- Ag2BeSiSe4 (I-4), Ni on Be's site: r2SCAN with HSE06 band edges unpaired electron count at charge +1 3, unpaired electron count at charge 0 2, unpaired electron count at charge -1 1